Within r2SCAN+rVV10, an α-In2Se3-type monolayer of In2SSe2 (Se-In-S-In-Se from the bottom) (uniform polarization reversal at fixed lattice) (remark: not checked against measurements) is found to have a polarisation reversal barrier of 57.05 meV per 5-atom cell.